DFT (r2SCAN) gives Cu3GeO4 (Cm) a bulk over shear modulus of 3.26, a longitudinal sound speed of 4.89 km/s, a transverse sound speed of 2.28 km/s, a mean sound speed of 2.57 km/s, a Debye temperature of 337 K and a minimum lattice thermal conductivity of 1.0 W/(m K).
r2SCAN+rVV10 gives RbSnS3 (P-1) an electron mass (at 18° from c) of 0.37 m_e, an electron mass (at 9° from a) of 1.3 m_e and an electron mass (at 6° from the normal to the ac plane) of 1.9 m_e.
r2SCAN+rVV10 gives Li2PbThSe4 (P2/m) a formation energy of -1.43 eV per atom.
r2SCAN+rVV10 gives UPbBr6 (No. 15) an electron effective mass of 42.00 electron masses.
r2SCAN+rVV10 predicts that InCa2SrN (No. 123) has a reflectance (450 nm) of 26 %, a reflectance (550 nm) of 28 %, a reflectance (633 nm) of 27 % and a reflectance (650 nm) of 27 %.
DFT (r2SCAN) gives TiMn2S4 (No. 74) a magnetic moment of 0.00 μB per atom.
r2SCAN+rVV10 predicts that La2SnTe (R-3m) has a permittivity at 633 nm (ε1) of 6.8 and a permittivity at 633 nm (ε2) of 11.
DFT (r2SCAN) predicts that V3Ta4 (No. 191) (remark: metallic, and in good metals electrons carry most of the heat) has an electronic thermal conductivity by Wiedemann Franz at 300 K of 12 W/(m K), a bulk over shear modulus of 3.39, a longitudinal sound speed of 4.70 km/s, a transverse sound speed of 2.16 km/s, a mean sound speed of 2.44 km/s, a Debye temperature of 287 K and a minimum lattice thermal conductivity of 0.79 W/(m K).
DFT (r2SCAN) gives CuPt3Si5 (No. 15) an absorption of a small sphere in water (400 to 700 nm) of 23 μm²/μm³ and an absorption of a small sphere in water (700 to 1350 nm) of 6.6 μm²/μm³.
DFT (r2SCAN) gives HfZnAl4 (Cmmm) a plasma frequency of 4.92 eV, a rms Fermi velocity of 6.66 ×10⁵ m/s, a resistivity times mean free path of 14.7 ×10⁻¹⁶ Ω m², a lowest plasma frequency of 4.06 eV, a highest plasma frequency of 5.84 eV and a resistivity times mean free path along best axis of 11.5 ×10⁻¹⁶ Ω m².
DFT (r2SCAN) predicts that GaZr4AsN2 (No. 187) has a states at the Fermi level of 0.36 per eV per atom.
DFT (r2SCAN) gives OsHfSi (No. 189) a states at the Fermi level of 0.40 per eV per atom.
DFT (r2SCAN) gives Cu3Pd2 (No. 12) a reflectance (450 nm) of 54 %, a reflectance (550 nm) of 60 %, a reflectance (633 nm) of 64 % and a reflectance (650 nm) of 65 %.
DFT (r2SCAN) predicts that SnY2Ge2 (No. 127) has a volume of 23.2 Å³ per atom.
r2SCAN+rVV10 gives AgRe4O8F13 (C2) a volume of 13.1 Å³ per atom.
r2SCAN+U predicts that Co2BaCs2O6 (No. 12) has an electron density of states mass of 16 m_e, an effective density of conduction states at 300 K of 1.6e+21 per cm³, a distance to the next conduction band of its spin of 0.96 eV, a hole mass of 5.3 m_e, a hole density of states mass of 9.7 m_e and an effective density of valence states at 300 K of 7.6e+20 per cm³.